{"formula": "Cs₂SnPbBr₆ (cesium tin lead bromide)", "sg": "P4/m", "xc": "r2SCAN", "formation energy referenced to the P4/mbm phases of CsPbBr₃ and CsSnBr₃ [meV per atom]": 1.626}
{"formula": "Cs₄SnPb₃Br₁₂ (cesium tin lead bromide)", "sg": "I4/m", "xc": "mBEEF", "remark": "doubtful: it includes the strain energy of another functional's geometry", "formation energy referenced to the P4/mbm phases of CsPbBr₃ and CsSnBr₃ [meV per atom]": 0.965}